DFT results

crystal, symmetry, system, method, remark, static dielectric constant, lab value
Cu2 La1 O4 Y1, P-3m1, -, r2SCAN+D3(BJ), -, 11, -
In4GaAl3P8, I-4m2, -, PBEsol, doubtful, 12, -
In1 O6 Sc1 Sn1 Sr1, R3, -, r2SCAN+D3(BJ)-ATM, -, 13, -
Pb1 S5 Sr4, I4/mmm, -, PBEsol, -, 33, -
Cl6 Cs1 Na1 Sr2, R3, -, PBEsol, -, 7, -
calcium metatantalate (CaTa2O6), C2/m, -, PBEsol, -, 14, "CaTa2O6 (phase not stated): static permittivity 21.2 (ceramic, microwave frequency)"
CdZn2S2Se, C222, -, r2SCAN, doubtful: two programs disagree under PBEsol, 18, -
Ga2 S2 Te1, I4_1md, +1.5% uniaxial strain along [100], r2SCAN, -, 8, -
Br1 Cl2 Cs3 H3 Rb3, Cm, -, r2SCAN, -, 7, -
KBiTeSe, R3m, -, PBEsol, -, 30, -
H1 K1 Na1 P1, P3m1, -, r2SCAN, -, 11, -
rhombohedral LaAlO3, R-3c, -1.5% biaxial strain in the (0001) plane, r2SCAN, -, 26, "unstrained LaAlO3 (perovskite, R-3c): static permittivity 23 (ceramic, at microwave frequency)"